YInO3 [Pnma] / r²SCAN+rVV10 / direction-averaged hole mass mh (harmonic mean) 1.188 m_0
IrKS2 [P-3m1] / PBEsol / direction-averaged hole mass mh (harmonic mean) 0.905 m_0 / G_Hill 41.55 GPa / Hill-averaged Young's modulus 105.8 GPa / elastic stiffness constant C11 165.6 GPa / elastic stiffness constant C12 58.87 GPa